We ran r²SCAN on a vacant O site near the interface of orthorhombic-phase Hf0.5Zr0.5O2(100) on amorphous Al2O3 (5.1 Å deep in the a-Al2O3 layer measured from interface 2, bonded to 3 Al) (remark: one site in one model; shallow levels aren't counted; a lower structure may be missing) and found that its stable charge state with the Fermi level at the VBM of orthorhombic Hf0.5Zr0.5O2 is 2 e and its equilibrium defect charge state for E_F at the orthorhombic Hf0.5Zr0.5O2 CBM is 0.00 e.
We ran r²SCAN on near-interface O interstitial in the o-Hf0.5Zr0.5O2(100)/a-SiO2 stack (1.6 Å into the orthorhombic Hf0.5Zr0.5O2 from interface 2, bonded to 2 Hf + 1 O + 1 Zr at charge +2, bonded to 1 Hf + 2 Zr at charge -2) (remark: one site in one model; shallow levels aren't counted; includes a wider rearrangement of the stack; the defect moves or rebonds away from this site) and found that its stable charge state with the Fermi level at the VBM of orthorhombic Hf0.5Zr0.5O2 is 1 e and its equilibrium defect charge state for E_F at the orthorhombic Hf0.5Zr0.5O2 CBM is -2 e.